| crystal | space group | case | method | remark | result | experiment |
|---|---|---|---|---|---|---|
| MgSc₂Au₄In (112̄0) surface | No. 166 | 9.4 Å film | r2SCAN+SOC | - | work function 4.0 eV | - |
| Sc₂NiGa | No. 123 | - | r²SCAN | - | computed band gap 0.0 eV | - |
| Nb₇Ru | No. 139 | neutral Ru-site vacancy, 32-atom cell | GGA-PBEsol | - | density of states within about 0.4 eV of the Fermi level 0.953 states/eV per atom | - |
| CsGaH₄ (100) surface | No. 62 | 9.9 Å film | HSE06 | doubtful: the cells may differ in a second way, such as a distortion that only some of them made, so their differences needn't come from the stated change | computed smallest direct gap 5.790 eV | - |
| Zr₂Ti₃NbN₆ | No. 25 | neutral N-site vacancy (site 6 of 6), 48-atom cell | GGA-PBEsol | - | density of states within about 0.4 eV of the Fermi level 0.411 states/eV per atom | - |
| V₂Mo₂Si₇Ge | No. 8 | - | rSCAN | doubtful: it includes the strain energy of another functional's geometry | formation energy -0.4 eV/atom | - |
| In₃P₂As | No. 25 | - | GFN1-xTB (tight binding) | - | volume 27 Å³/atom | - |
| MgPt₆Sn | No. 123 | neutral Pt antisite on the Sn site, 32-atom cell, from the pure elements | mBEEF | doubtful: it includes the strain energy of another functional's geometry | formation energy 2.6 eV | - |
| Nb4NiCu3 | Pmm2 | - | r²SCAN | - | volume 15 Å³/atom | - |
| MnZnSnSe₄ | No. 74 | - | HSE06 | - | density of states within about 0.4 eV of the Fermi level 0.093 states/eV per atom; spin polarisation near the Fermi level 51.13 %; largest spin moment on one atom 4.544 μB | - |
| Sc₂Ga₃AlN₆ (100) surface | No. 12 | 4.5 Å film | HISS+SOC | - | computed smallest direct gap 1.274 eV | - |
| ordered InP₀.₂₅As₀.₇₅ (100) surface | No. 31 | 10.7 Å film | HISS | - | computed smallest direct gap 1.653 eV | - |
| Cd₂Hg₂ZnTe₅ | No. 119 | - | r2SCAN-L | - | computed widest gap near the Fermi level 0.309 eV; computed gap between filled and empty levels 0.309 eV | - |
| MnCuFe₈Pd₄Ni₂ | No. 139 | - | TASK | - | magnetic moment 1.9 μB/atom | - |
| BaNi4O8 | R-3m | Si substituting for O (site 1 of 2), 1 in 16 | r2SCAN+rVV10 | - | density of states within about 0.4 eV of the Fermi level 0.154 states/eV per atom; spin polarisation near the Fermi level 48.24 %; net spin moment of the cell 10 μB; largest spin moment on one atom 1.596 μB | - |
| lithium hexahydridoplatinate(IV) | No. 225 | Bi substitutional on Pt, 1 in 8 | AM05 | - | substitution energy 7.0 eV | - |
| Zr₃Ta₄C₇ | No. 12 | Ti substitutional on Zr (site 1 of 2), 1 in 9 | HSE06 | - | substitution energy 0.3 eV | - |
| MgYAlGe₂ (112̄0) surface | No. 156 | 8.5 Å film | MVS | - | ionization potential 4.1 eV | - |
| Sr2Zr2Sb2OF2 | I4/mmm | - | r²SCAN | - | formation energy -2.5 eV/atom | - |
| La3RhNi2Sn3 | P-62m | (10-10) surface, 19.2 Å film | HISS | - | computed band gap 0.0 eV | - |
| D019 WIr₃ | - | As substitutional on W, 1 in 6 | MS1 | - | density of states within about 0.4 eV of the Fermi level 0.534 states/eV per atom | - |
| BaMg₆Sn₂ | No. 123 | Al substitutional on Mg (14-fold site), 1 in 24 | GGA-PBEsol | - | density of states within about 0.4 eV of the Fermi level 0.367 states/eV per atom | - |
| Bi₃PS₃ | No. 11 | - | r²SCAN | - | lattice constant a 8.224 Å; lattice constant b 4.085 Å; lattice constant c 11.61 Å | - |
| ordered Hf₀.₅Ti₀.₅C | No. 160 | - | optB88-vdW | - | density of states within about 0.4 eV of the Fermi level 0.160 states/eV per atom | - |
| Ti₇VCN₇ | No. 160 | - | GGA-PBEsol | - | formation energy -1.7 eV/atom | - |
| YAgSnTe₃ (110) surface | No. 11 | 7.6 Å film | HSE06 | - | surface energy 0.3 J/m2 | - |
| CsCaSbCl₆ | No. 149 | - | r²SCAN | - | formation energy -1.9 eV/atom | - |
| roquesite (copper indium sulfide) | - | - | r²SCAN | - | density 4.745 g/cm³; mean distance to the nearest neighbour 2.356 Å; lattice constant a 5.522 Å; lattice constant c 11.13 Å; mean distance from S to its 4 nearest neighbours 2.401 Å | density 4.75 g/cm³ (chalcopyrite), a = 5.528, c = 11.08 Å (chalcopyrite, 298 K) |
| B₂AlIn₅Sb₄As₄ | No. 44 | - | r²SCAN | - | mean distance from In to its 4 nearest neighbours 2.721 Å | - |
| RbTlO | No. 12 | - | HSE06 | - | computed widest gap near the Fermi level 1.953 eV; computed gap between filled and empty levels 1.953 eV | - |
| K₄CdBi₂ (112̄0) surface | No. 166 | 6.1 Å film | LDA | - | ionization potential 2.8 eV | - |
| Ti5In4Al | P4/mmm | (101) surface, 11.6 Å film | MS1 | doubtful: it includes the strain energy of another functional's geometry | surface energy 1.7 J/m2 | - |